## CdSe6Zn5 in C222, No. 21, Fe substitutional on Zn (site 1 of 3), 1 out of 10
LDA results
remark: doubtful: it includes the strain energy of another functional's geometry
substitutional energy: 1.97 eV

## Al6P2As3Sb in Pm, S substituting for P (site 2 of 2), 1 in 8
r²SCAN+SOC results
remark: doubtful: it includes the strain energy of another functional's geometry
substitutional energy: 0.53 eV

## Li3Mg in Pm-3m, No. 221, Al substitutional on Li, 1 out of 24
HSE results
remark: doubtful
substitutional energy: -0.33 eV

## MoReS3Se in Pmm2, Ga substituting for Re (next to 4 S and 2 Se), 1 in 4
r²SCAN+D3(BJ) results
substitutional energy: 1.27 eV

## NbNi2Si2 in I4/mmm, No. 139, Al substitutional on Ni, 1 out of 10
r²SCAN+rVV10 results
substitutional energy: 1.00 eV

## NiB2SiO6 in R-3, Bi substituting for Ni, 1 in 7
vdW-DF-C09 results
remark: doubtful: it includes the strain energy of another functional's geometry
substitutional energy: 1.66 eV

## ordered Cd0.5Zn0.5Te in P3m1, No. 156, Ag substitutional on Zn, 1 out of 9
r²SCAN+rVV10 results
substitutional energy: 1.34 eV

## wolframite-type MgWO4 in P2/c, Si substituting for W, 1 in 4
vdW-DF results
remark: doubtful: it includes the strain energy of another functional's geometry
substitutional energy: 4.06 eV

## GeS2 in P42/nmc, W substituting for Ge, 1 in 8
rVV10 results
substitutional energy: 0.24 eV

## CaIn5Pt in P4/mmm, No. 123, Co substitutional on Pt, 1 out of 4
r²SCAN+rVV10 results
substitutional energy: 1.83 eV

## ordered In0.5Ga0.5As0.375Sb0.625 in P1, No. 1, S substitutional on As (site 2 of 2), 1 out of 6
PET-OMat-S+D3(BJ) (machine-learned potential) results
substitutional energy: -0.45 eV

## BeSe (beryllium selenide) in P4/nmm, No. 129, I substitutional on Se, 1 out of 16
HSE06+D3(BJ) results
remark: doubtful: it includes the strain energy of another functional's geometry
substitutional energy: 3.03 eV